Computed values

α-AlF3(11-20), reaction Al* + 3 F* + 3 SiH4(g) → Al vacancy + AlH3(g) + 3 SiH3F(g) at a top Al atom (originally bonded to 5 F), 1.39 nm² cell
functional: RPBE//r2SCAN+rVV10
remark: r2SCAN+rVV10 missed its lab check on which materials etch
overall ΔE per removed atom: 4.11 eV